* barite-type barium tetrafluoroberyllate: PBE0 magnetic moment 0.0 μB/atom
* Ba4O8SiTi (F222): r2SCAN magnetic moment 0.0 μB/atom
* NO3ReSr (P41): HSE06 magnetic moment 0.0 μB/atom
* Au2HgP2 (Cmcm): r²SCAN+rVV10 magnetic moment 0.0 μB/atom
* K3LuSb2 (Ibam): r2SCAN magnetic moment 0.0 μB/atom
* MoSeTe (P-3m1): r²SCAN+rVV10 magnetic moment 0.0 μB/atom
* BBe2BrO3 (C2): r2SCAN magnetic moment 0.0 μB/atom
* Os2SiTi (Fm-3m): r2SCAN magnetic moment 0.0 μB/atom